Computed values

An O atom (bonded to 1 In and 2 Ga; to 1 In, 2 Ga and 1 Zn without the defect; 3.98 Å from the defect) at an O vacancy holding two H (charge 0; as two H on metals; the missing O was bonded to 2 In and 2 Zn; nearest metals In at 1.9 Å, In at 2.2 Å, Zn at 2.3 Å, Zn at 2.3 Å and Ga at 3.4 Å) in amorphous InGaZnO4 of low density (5.24 g/cm³) was studied in LAK on r2SCAN geometries (remark: such values missed their lab check; a learned potential made the glass), where its ¹⁷O quadrupolar coupling constant C_Q equals 4.19 MHz.